Computed values

Crystal & System & Theory & Remark & Result \\
\hline
amorphous phase of In-Ga-Zn-O with 1:1:2 cation stoichiometry & O atom (bonded to 1 Ga and 2 Zn at 1.84 to 1.94 Å) (the lower in coupling of 2 such), defect-free, quenched sample 6 & HSE06 on r2SCAN geometries & such values missed their lab check; a learned potential made the glass; the sign means little, as η is near 1 & ¹⁷O quadrupolar coupling constant C_Q 4.81 MHz \\
am-InGaZnO$_{4}$ & O atom (bonded to 2 In and 1 Ga; to 2 In, 1 Ga and 1 Zn without the defect; 3.62 Å from the defect) at interstitial H (charge +1; as a hydroxyl; nearest metals Ga at 2.4 Å, In at 2.6 Å, Ga at 2.8 Å, Ga at 2.9 Å and Zn at 3.0 Å) & LAK on r2SCAN geometries & such values missed their lab check; a learned potential made the glass; includes a lasting rearrangement of the glass & ¹⁷O quadrupolar coupling constant C_Q 4.47 MHz \\
amorphous In-Ga-Zn oxide (In:Ga:Zn = 2:1:1) & O atom (of a hydroxyl; neighbours In at 2.13 Å (which has 6 O), In at 2.18 Å (6 O), In at 2.51 Å (5 O); H at 1.004 Å; 1.0 Å from the defect) at interstitial H (charge -1; as a hydroxyl; nearest metals In at 2.8 Å, In at 2.8 Å, In at 2.9 Å, In at 3.0 Å and In at 3.1 Å) & HSE06 on r2SCAN geometries & such values missed their lab check; a learned potential made the glass; it may ionize in a larger cell; metals trap two of the electrons, and in HSE06 such forms are almost never as stable as charge +1; includes a lasting rearrangement of the glass & ¹⁷O quadrupolar coupling constant C_Q -4.30 MHz; EFG tensor asymmetry 0.63 \\